Simulation summary

formula & space group & method & result \\
\hline
MgZnS2 & I-42d & r²SCAN+D3(BJ) & average ε$_∞$ 4.507; static refractive index n(0) averaged over directions 2.123; Δn (n$_e$ − n$_o$) 0.015 \\
CsAuTe$_2$Se & C2/c & r²SCAN+D4+SOC & direction-averaged hole mass m$_h$ (harmonic mean) 0.930 m₀ \\